Calculated properties

r²SCAN run on Sc3Rh3Ge2Si [No. 189] finished: main component Vzz of the EFG tensor at Sc = 0.52 ×10²¹ V/m², EFG asymmetry (Sc) = 0.67, modulus of the scandium nuclear quadrupole coupling e²Qq/h = 2.78 MHz, highest ν_NQR(Sc) = 0.568 MHz, main component Vzz of the EFG tensor at Rh = 2.08 ×10²¹ V/m², EFG asymmetry (Rh) = 0.21
r²SCAN run on Pb4GdSb3O13 [No. 160] finished: main component Vzz of the EFG tensor at Gd = 12.1 ×10²¹ V/m², EFG asymmetry (Gd) = 0.00, modulus of the gadolinium nuclear quadrupole coupling e²Qq/h = 371 MHz, highest ν_NQR(Gd) = 185 MHz, main component Vzz of the EFG tensor at Sb = -12.4 ×10²¹ V/m², EFG asymmetry (Sb) = 0.04
r²SCAN run on Sc3AsTe2 [No. 15] finished: main component Vzz of the EFG tensor at As = -2.06 ×10²¹ V/m², EFG asymmetry (As) = 0.34, modulus of the arsenic nuclear quadrupole coupling e²Qq/h = 15.5 MHz, highest ν_NQR(As) = 7.88 MHz
r2SCAN+U+rVV10 run on HgNpVI6 [P312] finished: main component Vzz of the EFG tensor at V = -0.43 ×10²¹ V/m², EFG asymmetry (V) = 0.00, modulus of the vanadium nuclear quadrupole coupling e²Qq/h = 0.545 MHz, highest ν_NQR(V) = 0.117 MHz, main component Vzz of the EFG tensor at I = -21.2 ×10²¹ V/m², EFG asymmetry (I) = 0.27